Calculated properties

Compound	Case	Method	Remark	Result
bare Cu(111)	reaction Al(iBu)3 → Al(iBu)2* + iBu* (Al(iBu)3 = triisobutylaluminium), 1.48 nm² cell, gas at 10 Pa	transition-state theory on rev-vdW-DF2//r2SCAN+rVV10	this method missed its lab check on sticking probabilities; the product can fall back, so it assumes a further step that takes 1 s	log10 of the net rate per site in s⁻¹ at 150 °C, ignoring competing reactions 0.5; log10 of the net rate per site in s⁻¹ at 250 °C, ignoring competing reactions -0.6; log10 of the net rate per site in s⁻¹ at 350 °C, ignoring competing reactions -2.7; log10 of the net rate per site in s⁻¹ at 450 °C, ignoring competing reactions -4.2
OH-terminated amorphous HfO2 (6.7 OH nm⁻²)	reaction O-H* + Y(MeCp)3 → O-Y(MeCp)2* + MeCpH (Y(MeCp)3 = tris(methylcyclopentadienyl)yttrium) at a full inhibitor layer of aniline (bound by aniline + OH* → C6H6N* + H2O; 4.2 per nm²), 1.19 nm² supercell, gas pressure 10 Pa	transition-state theory on optB88-vdW//r2SCAN+rVV10	not checked against measurements; a surface atom is drawn up, over an unknown barrier; from a constrained structure, not a true saddle; one patch of a glass that a learned potential made; the final products' energy is unknown; with estimated vibrations	log10 of the net rate per site in s⁻¹ at 150 °C, ignoring competing reactions -27.6; log10 of the net rate per site in s⁻¹ at 250 °C, ignoring competing reactions -23.0; log10 of the net rate per site in s⁻¹ at 350 °C, ignoring competing reactions -19.8
methylated amorphous SiO2 with 2.8 × 10¹⁴ Si-CH3/cm² and 1.4 × 10¹⁴ OH/cm² (SiOCH model)	reaction [C4H9O3P]H* + Ru(EtCp)(dmpd) → [C4H9O3P]Ru(EtCp)* + Hdmpd (Ru(EtCp)(dmpd) = (2,4-dimethylpentadienyl)(ethylcyclopentadienyl)ruthenium) at a full inhibitor layer of butylphosphonic acid (bound by BuPO3H2 + OH* → PC4H10O3* + H2O; 0.7 per nm²), 1.45 nm² supercell, gas pressure 10 Pa	transition-state theory on optB88-vdW//r2SCAN+rVV10	not checked against measurements; from a constrained structure, not a true saddle; one patch of a glass that a learned potential made; the slab may have a lower form; the top may be a constrained point on the way into the layer; with estimated vibrations	log10 of the net rate per site in s⁻¹ at 150 °C, ignoring competing reactions -8.0; log10 of the net rate per site in s⁻¹ at 250 °C, ignoring competing reactions -6.7; log10 of the net rate per site in s⁻¹ at 350 °C, ignoring competing reactions -5.8
bare TiN(100) slab	reaction Mo(cht)(CO)3 → C10H7MoO3* + H* (by C-H scission, on the surface's metal atoms; Mo(cht)(CO)3 = tricarbonyl(cycloheptatriene)molybdenum) at a full inhibitor layer of trimethoxy(propyl)silane (bound by Si(nPr)(OMe)3 → SiC5H13O2* + CH3O*; 1.7 per nm²), less one molecule per cell,, 1.78 nm² supercell, gas pressure 10 Pa	transition-state theory on rev-vdW-DF2//r2SCAN+rVV10	not checked against measurements; assumes that the H is carried off; from a constrained structure, not a true saddle; its electronic state is in doubt; with estimated vibrations	log10 of the net rate per site in s⁻¹ at 150 °C, ignoring competing reactions -6.6; log10 of the net rate per site in s⁻¹ at 250 °C, ignoring competing reactions -5.2; log10 of the net rate per site in s⁻¹ at 350 °C, ignoring competing reactions -4.9
clean (0001) facet of Ru	reaction Ru(tmm)(CO)3 → Ru(tmm)(CO)2* + CO* (Ru(tmm)(CO)3 = tricarbonyl(trimethylenemethane)ruthenium) at a full inhibitor layer of diethyl sulfide (bound by Et2S → C2H5S* + C2H5*; 2.5 per nm²), 1.57 nm² supercell, gas pressure 10 Pa	transition-state theory on optB88-vdW//r2SCAN+rVV10	not checked against measurements; from a constrained structure, not a true saddle; the inhibitors move aside, over an unknown barrier; the top may be a constrained point on the way into the layer; with estimated vibrations	log10 of the net rate per site in s⁻¹ at 150 °C, ignoring competing reactions -5.1; log10 of the net rate per site in s⁻¹ at 250 °C, ignoring competing reactions -4.3; log10 of the net rate per site in s⁻¹ at 350 °C, ignoring competing reactions -3.7